At the r²SCAN level, Hf6CN5 (C2/m) shows a volume per atom of 12 Å³ per atom.
At the r²SCAN level, NaAu4In2 (I4/mmm) shows a volume per atom of 20 Å³ per atom.
At the r²SCAN+rVV10 level, AgInSeS (Cc) shows a volume per atom of 26 Å³ per atom.
According to r²SCAN, Sc3MgCu4 (P4/mmm) has a volume per atom of 17 Å³ per atom.
According to r²SCAN+rVV10, GeSi2Te6 (C2/c) has a volume per atom of 33 Å³ per atom.
According to r²SCAN, Ag2HgGeSe2S2 (C2) has a volume per atom of 25 Å³ per atom.
At the r²SCAN level, YRu2O6 (P-31m) shows a volume per atom of 12 Å³ per atom.
At the r²SCAN+rVV10 level, Ba2SnBi2 (Immm) shows a volume per atom of 38 Å³ per atom.